Calculated properties

| compound | system | functional | remark | configuration coordinate displacement ΔQ for the +2/+1 transition [amu^½ Å] |
|---|---|---|---|---|
| an O vacancy near the interface of HfSiO4 on Si(001) | 5.7 Å into the amorphous HfSiO4 from interface 2, the lower (001) face of Si against HfSiO4, at a site bonded to 2 Si | HSE06 | one site in one model; a metastable level; not converged with the cell's size; a lower structure may be missing; this method missed its lab check; includes rebonding | 11.4 |